DFT results

RuIr [P4/mmm] was studied in SCAN, where its E_f equals -0.1 eV per atom.